DFT results

| formula | functional | remark | ΔH_diss(298 K) of the bond [kJ/mol] | G(products) − G(reactants) at 298 K and 1 bar [kJ/mol] | G(products) − G(reactants) at 500 K and 1 bar [kJ/mol] | G(products) − G(reactants) at 700 K and 1 bar [kJ/mol] |
|---|---|---|---|---|---|---|
| gas-phase reaction MoO(OMe)4 → MoO(OMe)3 + OMe | ωB97M-V//PBE0-D3(BJ) | not checked against measurements; unsure, as CCSD(T) disagrees | 256.4 | 195 | 154 | 114 |